Compound & Symmetry & Case & Functional & Remark & Result \\
\hline
SnSi2Ge3 & No. 156 & Bi_Si defect (site 2 of 2), on 1 of 8 sublattice sites & PBE & - & density of states N(E) averaged over approximately EF ± 0.4 eV 0.154 states/eV per atom \\
LiYGa4 & P-6m2 & - & AM05 & - & density of states N(E) averaged over approximately EF ± 0.4 eV 0.127 states/eV per atom \\
NiCuAl & No. 156 & Ge_Al defect, x_Ge = 11.1% & TPSS & - & density of states N(E) averaged over approximately EF ± 0.4 eV 0.576 states/eV per atom \\
HfZrTiN3 & P3m1 & - & rSCAN & - & density of states N(E) averaged over approximately EF ± 0.4 eV 0.342 states/eV per atom \\
1T-NbS2 & - & V_Nb⁰ defect, biaxial ε∥ = +1% on (0001), 27 atoms/cell & PBE+D3(BJ) & - & density of states N(E) averaged over approximately EF ± 0.4 eV 0.387 states/eV per atom \\
Ca2Y2CAs2 & No. 187 & V_C⁰ defect, calculated in a cell of 28 atoms & PBEsol & - & density of states N(E) averaged over approximately EF ± 0.4 eV 0.321 states/eV per atom \\
SnSiTe & - & Ge_Si defect in a sheet, x_Ge = 25% & r2SCAN & - & density of states N(E) averaged over approximately EF ± 0.4 eV 0.414 states/eV per atom \\
Ti2N & No. 70 & - & PBEsol & - & density of states N(E) averaged over approximately EF ± 0.4 eV 0.464 states/eV per atom \\
C11b WSi2 & - & ε_biaxial = -2.4%, strain plane (001) & PBE & - & density of states N(E) averaged over approximately EF ± 0.4 eV 0.151 states/eV per atom \\
Nb2CN & No. 166 & Bi_Nb defect, on 1 of 14 sublattice sites & LDA & - & density of states N(E) averaged over approximately EF ± 0.4 eV 0.330 states/eV per atom \\
Rb & No. 229 & Ba_Rb defect, on 1 of 32 sublattice sites & PBE & - & density of states N(E) averaged over approximately EF ± 0.4 eV 0.967 states/eV per atom \\
LiTi3S6 & P-3m1 & neutral Li-on-Ti antisite (site 2 of 2), 30-atom cell & PBE+D3(BJ) & - & density of states N(E) averaged over approximately EF ± 0.4 eV 0.309 states/eV per atom \\
zeta′-Ag2Ga & - & Sn_Ga defect (site 1 of 2), on 1 of 9 sublattice sites & RPBE & - & density of states N(E) averaged over approximately EF ± 0.4 eV 0.315 states/eV per atom \\
AgAl & No. 187 & - & LDA & - & density of states N(E) averaged over approximately EF ± 0.4 eV 0.245 states/eV per atom \\
NbWC2 & No. 187 & Se_C defect (next to 3 Nb and 3 W), on 1 of 16 sublattice sites & TPSS & - & density of states N(E) averaged over approximately EF ± 0.4 eV 0.327 states/eV per atom \\
pyrite-type PtSb2 & - & V_Sb⁰ defect, calculated in a cell of 24 atoms & PBEsol & - & density of states N(E) averaged over approximately EF ± 0.4 eV 0.313 states/eV per atom \\
ScTaMo4 & No. 216 & W_Ta defect, on 1 of 4 sublattice sites & PBE & - & density of states N(E) averaged over approximately EF ± 0.4 eV 0.574 states/eV per atom \\
MoAl5 & No. 182 & V_Al⁰ defect (site 3 of 3), calculated in a cell of 36 atoms & r2SCAN & - & density of states N(E) averaged over approximately EF ± 0.4 eV 0.268 states/eV per atom \\
HfPdAl & No. 216 & - & PW91 & doubtful & density of states N(E) averaged over approximately EF ± 0.4 eV 1.117 states/eV per atom \\
Pt & Fm-3m & neutral Pt vacancy, 27-atom cell & PBEsol & - & density of states N(E) averaged over approximately EF ± 0.4 eV 1.430 states/eV per atom \\
ZrTaCN & No. 160 & Nb_Ta defect, 25% Nb doping, +4.5% biaxial strain in the (0001) plane & PBE & - & density of states N(E) averaged over approximately EF ± 0.4 eV 0.346 states/eV per atom \\
MoVS2Se2 & No. 156 & H_i⁰ defect, calculated in a cell of 24 atoms & optB86b-vdW & - & density of states N(E) averaged over approximately EF ± 0.4 eV 0.257 states/eV per atom; near-EF spin polarization -11.93 %; total spin magnetic moment of the cell 2.113 μB; largest atomic spin magnetic moment 0.593 μB \\
In4As3N & No. 221 & - & PBE & doubtful & density of states N(E) averaged over approximately EF ± 0.4 eV 0.476 states/eV per atom \\
ScZnSi & No. 187 & - & r2SCAN & - & density of states N(E) averaged over approximately EF ± 0.4 eV 0.418 states/eV per atom \\
A15 Nb3Pb & - & - & r2SCAN & - & density of states N(E) averaged over approximately EF ± 0.4 eV 1.084 states/eV per atom \\
Fe4SbAs & No. 99 & V_Fe⁰ defect (next to 4 As, 4 Fe and 1 Sb), calculated in a cell of 24 atoms & PBEsol & - & density of states N(E) averaged over approximately EF ± 0.4 eV 1.019 states/eV per atom; near-EF spin polarization -32.46 %; largest atomic spin magnetic moment 2.432 μB \\
Ta2W4CN5 & No. 8 & - & PBEsol & - & density of states N(E) averaged over approximately EF ± 0.4 eV 0.385 states/eV per atom; ΔH_mix relative to TaW2N3 (Amm2) and TaW2C3 (Amm2) -37.59 meV atom⁻¹ \\
PbSi5Ge4C2 & No. 8 & - & PBEsol & - & density of states N(E) averaged over approximately EF ± 0.4 eV 0.131 states/eV per atom; ΔH_mix relative to PbSi5Ge6 (Cm) and PbSi5C6 (Cm) 231.6 meV atom⁻¹ \\
orthorhombic NiGe & No. 62 & - & LDA & - & density of states N(E) averaged over approximately EF ± 0.4 eV 0.302 states/eV per atom \\
Ni2Al5 & No. 194 & C_i⁰ defect, calculated in a cell of 28 atoms & LDA & - & density of states N(E) averaged over approximately EF ± 0.4 eV 0.350 states/eV per atom \\
InAl & No. 6 & - & r2SCAN & - & density of states N(E) averaged over approximately EF ± 0.4 eV 0.389 states/eV per atom \\
TiCoNiAl & P4mm & - & r2SCAN & - & density of states N(E) averaged over approximately EF ± 0.4 eV 0.481 states/eV per atom; near-EF spin polarization 28.81 %; largest atomic spin magnetic moment 1.256 μB \\